Simulation summary

Formula, Case, Functional, Remark, Electric quadrupole coupling constant C_Q of the O-17 nucleus [MHz], Quadrupole asymmetry parameter η
a-InGaZnO4 cooled at a rate of 270 × 10¹² K/s, "O atom (bonded to 1 Ga and 2 Zn; 3.48 Å from the defect) at interstitial H (charge -1; as a hydroxyl; nearest metals Zn at 2.4 Å, Zn at 2.5 Å, In at 2.7 Å, In at 2.8 Å and Ga at 3.2 Å)", r2SCAN, "such values missed their lab check; a learned potential made the glass; metals trap two of the electrons, and in HSE06 such forms are almost never as stable as charge +1", 4.79, 0.54